First-principles data

Cd2SiTe4 (I-42m) | HSE06 with spin-orbit coupling | overall proportion of CBM spin polarization along one axis from HSE06: 50 % | ΔE_valley (VBM, HSE06): 0.000 meV | HSE06 lowest direct band gap minus fundamental band gap, both including spin–orbit coupling: 0.02 eV